Calculated properties

TiRu2Ge (P6_3/mmc) by r²SCAN+rVV10 -> rigidity modulus 54 GPa, Young's modulus E 148 GPa